## a-InGaZnO (In:Ga:Zn = 2:1:2), Ga atom (bonded to 4 O; 3.50 Å from the defect) at interstitial H (charge -1; as a hydroxyl; nearest metals Zn at 2.3 Å, Zn at 2.4 Å, In at 2.4 Å, Zn at 2.5 Å and Ga at 3.3 Å)
HSE06 on r²SCAN geometries results
remark: such values missed their lab check; a learned potential made the glass; it may ionize in a larger cell; metals trap two of the electrons, and in HSE06 such forms are almost never as stable as charge +1
quadrupole coupling C_Q of ⁷¹Ga: -11.5 MHz